Computed values

Within GGA-PBEsol, TaPt2Ag in I4/mmm (on the lattice of HfPt2Ag) is found to have a DOS within ~0.2 eV of E_F of 0.550 states/eV per atom, a mean Fermi velocity ⟨v_F⟩ of 2.727 10⁵ m/s, an orientationally averaged unscreened plasma frequency of 2.952 eV, an ω_p (basal plane) of 2.891 eV, an unscreened plasma frequency along c of 3.071 eV and a direction-averaged ρλ of 21.14 10⁻¹⁶ Ω m².
stannite-type Ag₂ZnSnS₄ (+1.5% biaxial strain in the (001) plane) was studied in CAM-B3LYP, where its calculated band gap equals 4.02 eV.